Simulation summary

PBEsol+DMFT predicts that CoO2 in R-3m has a largest lasting moment of a d shell in the paramagnet of 0.626 μB, a largest instantaneous moment of a d shell of 1.549 μB and a mass enhancement of the quasiparticles of 1.845.
PBEsol+DMFT predicts that a neutral N vacancy in Ti6NO in R-3 (32-atom cell) has a largest lasting moment of a d shell in the paramagnet of 0.111 μB and a largest instantaneous moment of a d shell of 1.649 μB.